crystal & method & density of states N(E) averaged over approximately E$_F$ ± 0.4 eV [states/eV per atom] & DOS spin polarization near E$_F$ [%] & largest on-site spin moment [μ_B] \\
\hline
rutile vanadium dioxide & DFT-PBE & 0.521 & 79.46 & 0.907 \\